monoclinic F2 O1 Ti1 [C2/m], window: 120 400; DFT (r2SCAN); strongest Raman line between 120 and 400 cm⁻¹ 253 cm⁻¹; scattering efficiency of the strongest Raman line between 120 and 400 cm⁻¹ 59.7 10⁻⁹ per cm and steradian; scattering efficiency of all the Raman lines between 120 and 400 cm⁻¹, longitudinal ones aside 185.9 10⁻⁹ per cm and steradian; share of the strongest Raman line between 120 and 400 cm⁻¹ in the area of all above 50 cm⁻¹, longitudinal ones aside 2 %; highest vibration at Γ, without the longitudinal shift 716 cm⁻¹
ScZn2 [P6/mmm]; r2SCAN+rVV10, from the Fermi surface; mean plasma frequency 5.71 eV
rhombohedral Ge1 Mg2 O6 Ti1 [R3]; DFT (r2SCAN); density 4.42 g/cm³; energy above competing phases 30 meV/atom; cohesive energy 5.67 eV/atom
RhAsSe [P213]; r2SCAN+rVV10; volume 18 Å³/atom